Formula & System & Theory & Remark & Ge-F separation at the saddle point (bond formed in the reaction) [Å] & r(Ge-Si) at the TS, bond broken [Å] & Lower limit of the imaginary vibrational frequency at the transition state [cm-1] \\
\hline
F-terminated Si0.5Ge0.5(100)-(2×1) surface with one F per dimer atom & etch step (*Si)2GeF2 + F(g) → (*Si)GeF3 + *Si• (F• breaking the Ge-Si back bond, from the Ge side; once the site has reacted with 1 F2), starting geometry around one Ge atom: Ge-F bonds of 1.72 and 1.77 Å, Ge-Si bonds of 2.39 and 2.40 Å, in a cell of 1.22 nm² & r2SCAN+rVV10 & one random arrangement of the alloy; the etchant has already bound at the start; the saddle may be that of another motion & 2.16 & 2.54 & 253 \\